DFT results

crystal & space group & case & method & result \\
\hline
monoclinic Cd$_3$Se$_2$S & Cc & - & r2SCAN+rVV10 & computed E$_{gap}$ 1.16 eV \\
monoclinic Ba$_5$SiO$_4$Br$_6$ & C2/c & (110)-oriented surface, terminated by a half layer of Br, with Br and Ba beneath & r2SCAN+rVV10 & occupied surface-state energy relative to the VBM 0.17 eV; energy of the lowest unoccupied surface state below the CBM 0.45 eV; half the trace of the surface stress tensor (tensile positive) 0.5 N/m \\